Simulation summary

Q: What does r2SCAN+rVV10 give for alpha-NaFeO2-type KBiSe₂?
A: The modulus of rigidity is 23 GPa and the E is 57 GPa.

Q: What does r2SCAN give for TmMnGe (space group P6̄2m)?
A: The modulus of rigidity is 55 GPa and the E is 136 GPa.